CaSn4Te5 (Immm), positive charge carriers (holes) by HSE06 + spin-orbit coupling → S at carrier concentration 1e+18 cm⁻³ and T = 300 K 242 μV K⁻¹, S at carrier concentration 1e+19 cm⁻³ and T = 300 K 97 μV K⁻¹, S at carrier concentration 1e+20 cm⁻³ and T = 300 K 83 μV K⁻¹
BaBi6O4(PO4)4 (P-1), electron transport by r²SCAN + spin-orbit coupling → S at carrier concentration 1e+18 cm⁻³ and T = 300 K -690 μV K⁻¹, S at carrier concentration 1e+19 cm⁻³ and T = 300 K -492 μV K⁻¹, S at carrier concentration 1e+20 cm⁻³ and T = 300 K -294 μV K⁻¹, S at carrier concentration 1e+21 cm⁻³ and T = 300 K -97 μV K⁻¹
alpha-RbN3 (I4/mcm), electrons by r²SCAN + spin-orbit coupling → S at carrier concentration 1e+18 cm⁻³ and T = 300 K -529 μV K⁻¹, S at carrier concentration 1e+19 cm⁻³ and T = 300 K -333 μV K⁻¹, S at carrier concentration 1e+20 cm⁻³ and T = 300 K -154 μV K⁻¹, S at carrier concentration 1e+21 cm⁻³ and T = 300 K -62 μV K⁻¹
K5Te3 (I4/m), holes by HSE06 + spin-orbit coupling (remark: The holes are so heavy that they may hop rather than move in bands, which the calculation assumes) → S at carrier concentration 1e+18 cm⁻³ and T = 300 K 707 μV K⁻¹, S at carrier concentration 1e+19 cm⁻³ and T = 300 K 509 μV K⁻¹, S at carrier concentration 1e+20 cm⁻³ and T = 300 K 310 μV K⁻¹, S at carrier concentration 1e+21 cm⁻³ and T = 300 K 111 μV K⁻¹
ordered In0.5Al0.5Sb (R3m), positive charge carriers (holes) by r²SCAN + spin-orbit coupling (remark: The undoped crystal's own electrons and holes change the coefficient by 10 μV/K or more up to 10¹⁸ per cm³ at 900 K, and the second set's often at heavier doping and lower temperature too. Those values hang on the gap, and on giving electrons and holes the same relaxation time. r2SCAN usually makes a gap too narrow. HSE06 gives these bands a gap of 0.91 eV) → S at carrier concentration 1e+18 cm⁻³ and T = 300 K 317 μV K⁻¹, S at carrier concentration 1e+19 cm⁻³ and T = 300 K 158 μV K⁻¹, S at carrier concentration 1e+20 cm⁻³ and T = 300 K 79 μV K⁻¹
CsReF8 (P4/nmm), electron transport by r²SCAN + spin-orbit coupling (remark: The electrons are so heavy that they may hop rather than move in bands, which the calculation assumes) → S at carrier concentration 1e+18 cm⁻³ and T = 300 K -800 μV K⁻¹, S at carrier concentration 1e+19 cm⁻³ and T = 300 K -602 μV K⁻¹, S at carrier concentration 1e+20 cm⁻³ and T = 300 K -403 μV K⁻¹, S at carrier concentration 1e+21 cm⁻³ and T = 300 K -198 μV K⁻¹
MgSe (R3m), positive charge carriers (holes) by HSE06 + spin-orbit coupling → S at carrier concentration 1e+18 cm⁻³ and T = 300 K 577 μV K⁻¹, S at carrier concentration 1e+19 cm⁻³ and T = 300 K 381 μV K⁻¹, S at carrier concentration 1e+20 cm⁻³ and T = 300 K 199 μV K⁻¹, S at carrier concentration 1e+21 cm⁻³ and T = 300 K 58 μV K⁻¹
Ba2CaIn2As4 (C2/m), positive charge carriers (holes) by r²SCAN + spin-orbit coupling (remark: The undoped crystal's own electrons and holes change the coefficient by 10 μV/K or more up to 10¹⁹ per cm³ at 600 K and up to 10¹⁹ at 900 K, and the second set's often at heavier doping and lower temperature too. Those values, of which some even have their sign reversed, hang on the gap, and on giving electrons and holes the same relaxation time. r2SCAN usually makes a gap too narrow. HSE06 gives these bands a gap of 0.76 eV) → S at carrier concentration 1e+18 cm⁻³ and T = 300 K 569 μV K⁻¹, S at carrier concentration 1e+19 cm⁻³ and T = 300 K 372 μV K⁻¹, S at carrier concentration 1e+20 cm⁻³ and T = 300 K 185 μV K⁻¹, S at carrier concentration 1e+21 cm⁻³ and T = 300 K 42 μV K⁻¹
WO3 (Pm-3m), holes by r²SCAN + spin-orbit coupling (remark: The undoped crystal's own electrons and holes change the coefficient by 10 μV/K or more up to 10¹⁸ per cm³ at 600 K and up to 10²⁰ at 900 K, and the second set's often at heavier doping and lower temperature too. Those values, of which some even have their sign reversed, hang on the gap, and on giving electrons and holes the same relaxation time. r2SCAN usually makes a gap too narrow. HSE06 gives these bands a gap of 1.51 eV) → S at carrier concentration 1e+18 cm⁻³ and T = 300 K 765 μV K⁻¹, S at carrier concentration 1e+19 cm⁻³ and T = 300 K 567 μV K⁻¹, S at carrier concentration 1e+20 cm⁻³ and T = 300 K 369 μV K⁻¹, S at carrier concentration 1e+21 cm⁻³ and T = 300 K 173 μV K⁻¹
CsCOF3 (P21/c), electrons by HSE06 + spin-orbit coupling → S at carrier concentration 1e+18 cm⁻³ and T = 300 K -414 μV K⁻¹, S at carrier concentration 1e+19 cm⁻³ and T = 300 K -222 μV K⁻¹, S at carrier concentration 1e+20 cm⁻³ and T = 300 K -73 μV K⁻¹
Cs2Pd3Se4 (Fmmm), positive charge carriers (holes) by r²SCAN + spin-orbit coupling (remark: The undoped crystal's own electrons and holes change the coefficient by 10 μV/K or more up to 10¹⁸ per cm³ at 900 K, and the second set's often at heavier doping and lower temperature too. Those values hang on the gap, and on giving electrons and holes the same relaxation time. r2SCAN usually makes a gap too narrow. HSE06 gives these bands a gap of 1.80 eV) → S at carrier concentration 1e+18 cm⁻³ and T = 300 K 657 μV K⁻¹, S at carrier concentration 1e+19 cm⁻³ and T = 300 K 458 μV K⁻¹, S at carrier concentration 1e+20 cm⁻³ and T = 300 K 263 μV K⁻¹, S at carrier concentration 1e+21 cm⁻³ and T = 300 K 84 μV K⁻¹
AgZn2BO4 (I-42m), electron transport by HSE06 + spin-orbit coupling → S at carrier concentration 1e+18 cm⁻³ and T = 300 K -351 μV K⁻¹, S at carrier concentration 1e+19 cm⁻³ and T = 300 K -166 μV K⁻¹, S at carrier concentration 1e+20 cm⁻³ and T = 300 K -47 μV K⁻¹
Ba2YInO5 (Cmc2_1), positive charge carriers (holes) by HSE06 + spin-orbit coupling (remark: The holes are so heavy that they may hop rather than move in bands, which the calculation assumes) → S at carrier concentration 1e+18 cm⁻³ and T = 300 K 682 μV K⁻¹, S at carrier concentration 1e+19 cm⁻³ and T = 300 K 484 μV K⁻¹, S at carrier concentration 1e+20 cm⁻³ and T = 300 K 293 μV K⁻¹, S at carrier concentration 1e+21 cm⁻³ and T = 300 K 142 μV K⁻¹
Rb2LiAsO4 (Cmc2_1), positive charge carriers (holes) by HSE06 + spin-orbit coupling (remark: The holes are so heavy that they may hop rather than move in bands, which the calculation assumes) → S at carrier concentration 1e+18 cm⁻³ and T = 300 K 732 μV K⁻¹, S at carrier concentration 1e+19 cm⁻³ and T = 300 K 534 μV K⁻¹, S at carrier concentration 1e+20 cm⁻³ and T = 300 K 338 μV K⁻¹, S at carrier concentration 1e+21 cm⁻³ and T = 300 K 156 μV K⁻¹
Ca2Si5N8 (Cc), electrons by r²SCAN + spin-orbit coupling → S at carrier concentration 1e+18 cm⁻³ and T = 300 K -422 μV K⁻¹, S at carrier concentration 1e+19 cm⁻³ and T = 300 K -230 μV K⁻¹, S at carrier concentration 1e+20 cm⁻³ and T = 300 K -79 μV K⁻¹, S at carrier concentration 1e+21 cm⁻³ and T = 300 K -14 μV K⁻¹
CaZnSi3O8 (P-1), electron transport by r²SCAN + spin-orbit coupling → S at carrier concentration 1e+18 cm⁻³ and T = 300 K -403 μV K⁻¹, S at carrier concentration 1e+19 cm⁻³ and T = 300 K -212 μV K⁻¹, S at carrier concentration 1e+20 cm⁻³ and T = 300 K -68 μV K⁻¹